## tetragonal Ba3Pb2O7 (I4/mmm, #139)
PET-OMat-S (machine-learned potential) results
lowest optical phonon frequency at Γ (imaginary shown as negative): 43.99 1/cm

## InPO3 (R32)
PBE results
lowest optical phonon frequency at Γ (imaginary shown as negative): -410.7 1/cm

## rhombohedral LiSbS3 (R3c, #161)
PET-OMAD-S (machine-learned potential) results
lowest optical phonon frequency at Γ (imaginary shown as negative): 97.28 1/cm

## rhombohedral NiAg (R-3m, #166)
PBEsol results
lowest optical phonon frequency at Γ (imaginary shown as negative): 113.5 1/cm

## hexagonal SrCuN (P6_3/mmc, #194)
MACE-MPA-0 (machine-learned potential) results
lowest optical phonon frequency at Γ (imaginary shown as negative): 83.66 1/cm

## trigonal Al5GaP6 (P31m, #157), +0.8% biaxial strain in the (0001) plane
r2SCAN+D3(BJ)-ATM results
lowest optical phonon frequency at Γ (imaginary shown as negative): 103.3 1/cm

## tetragonal GaSe (I4/mcm, #140)
PBEsol results
lowest optical phonon frequency at Γ (imaginary shown as negative): -56.00 1/cm

## w-BN
PBE results
lowest optical phonon frequency at Γ (imaginary shown as negative): 472.2 1/cm

## orthorhombic SnWO5 (Pmm2, #25)
MACE-MPA-0 (machine-learned potential) results
lowest optical phonon frequency at Γ (imaginary shown as negative): -96.14 1/cm

## AuCu3-type YSn3 (Pm-3m, #221), -2.4% uniaxial strain along [111]
r2SCAN results
lowest optical phonon frequency at Γ (imaginary shown as negative): 63.36 1/cm

## stage-1 LiC6, +3% biaxial strain in the (0001) plane
PBEsol results
lowest optical phonon frequency at Γ (imaginary shown as negative): 231.5 1/cm

## B2 CoFe (Pm-3m, #221), +2% biaxial strain in the (001) plane
SevenNet-l3i5 (machine-learned potential) results
lowest optical phonon frequency at Γ (imaginary shown as negative): 169.2 1/cm